With r²SCAN on r²SCAN+rVV10 geometries, we obtain for the reaction Si-N + HBr → Si-Br + H-N of one molecule with one Si-N bond in amorphous Hf2Si2O5N2 (at one 1.78 Å bond picked for a low transition state, with the attacked Si bonded to 2 O and 2 N, and the leaving N to 1 Si and 3 Hf at angles of 98°, 112° and 136° to the bond) (remark: the same calculation in r2SCAN+rVV10 missed its lab check on reaction energies; a learned potential made the glass; other bonds change too; the search is unsure in glasses with a metal) a reaction energy (from the free gas and the empty glass, negative if favourable) of 0.56 eV.
With harmonic transition-state theory on optB88-vdW//rev-vdW-DF2, we obtain for the surface reaction MoOCl<sub>4</sub>_ads → MoCl<sub>4</sub>_ads + O_ads on Mo(321) with 7.2 × 10¹⁴ cm⁻² of preadsorbed Cl (cell cross-section 1.11 nm^2) (remark: the same calculation in rev-vdW-DF2 missed its lab check on clean surfaces' barriers; an adsorbed state may be short-lived; it may split as it lands; the layer rearranges into a higher form than its reference, and a lower one may exist; further bonds break past the saddle) a log10 of the forward rate constant in s⁻¹ (200 °C) of 12.1, a log10 of the forward rate constant in s⁻¹ (300 °C) of 12.2 and a log10 of the forward rate constant in s⁻¹ (400 °C) of 12.3.
Calculations on SiH3SiH2 adsorbed on Si-terminated tetragonal MoSi2(112) precovered with 3.6 (Cp) per nm² (cell cross-section 1.65 nm^2) with rev-vdW-DF2 (remark: the search may have missed a lower arrangement of the layer) yield a shortest bond from adsorbate Si to surface Si of 2.40 Å, a longest Si-H bond length within the adsorbate of 1.50 Å and a Si-Si bond length within the adsorbate of 2.38 Å.
Calculations on the C<sub>B</sub>-V<sub>B</sub> associate in BN [F-43m] (charge -1, spin 1/2, about Cs symmetry, nucleus: N with 4 B at 1.56 to 1.59 Å, 2.43 Å from the atom with the most spin) with r²SCAN on HSE06 geometries (remark: in a test radical the isotropic part was over 25% off the all-electron value) yield an isotropic ¹⁴N hyperfine coupling a of 7.89 MHz and an axial ¹⁴N hyperfine coupling b (A∥ = a + 2b) of 2.40 MHz.
Calculations on Fe<sub>i</sub> in ferroelectric LiNbO<sub>3</sub> with DD-RSH-CAM (remark: this charge state isn't settled) yield a distance from the Fe atom to its nearest neighbour, O (charge +6) of 1.91 Å, a distance from the Fe atom to its nearest neighbour, O (charge +5) of 1.93 Å and a distance from the Fe atom to its nearest neighbour, O (charge -2) of 2.08 Å.
With BEEF-vdW on rev-vdW-DF2 geometries, we obtain for an ordered monolayer of the amine C6H7N (R-NH2 → RNH2*, R = phenyl) on clean Rh(111) single-crystal surface (remark: not checked against measurements; a small difference, which magnifies errors; at one density or more, not every molecule is bonded to the surface) a reaction energy per added molecule (on going from 4.02 to 4.60 per nm², negative if favourable) of -0.9 eV.
With r2SCAN meta-GGA, we obtain for Mn<sub>Si</sub> in hafnon (HfSiO<sub>4</sub>) (remark: this charge state isn't settled) a Bader charge of the Mn atom (defect charge +3) of 2.09 e.
Calculations on the W PKA in WSe<sub>2</sub> (2H phase, CN = 6 (Se), 150-atom supercell, T = 0 K, r2SCAN+rVV10 lattice parameters, v₀ ∥ [-1 0.52 0.48 0.11], 36° from a bond axis, miss distance 0.9 Å to the W atom 3.2 Å ahead, single MD trajectory, 51.4 eV PKA) with r²SCAN molecular dynamics yield a potential energy over the perfect crystal's (at 9.07 fs) of 4.73 eV, a potential energy over the perfect crystal's (at 12.32 fs) of 8.14 eV, a potential energy over the perfect crystal's (at 19.32 fs) of 13.38 eV, a potential energy over the perfect crystal's (at 27.46 fs) of 18.36 eV, a potential energy over the perfect crystal's (at 43.53 fs) of 16.27 eV and a potential energy over the perfect crystal's (at 62.25 fs) of 24.09 eV.